{"formula": "Al₃CuGaInO₈", "sg": "R3m, No. 160", "xc": "DFT-HSE06", "remark": "doubtful: it includes the strain energy of another functional's geometry", "alloy formation enthalpy from the F4̄3m parent compounds CuInAl₄O₈ and CuInGa₄O₈ [meV/atom]": 3.298}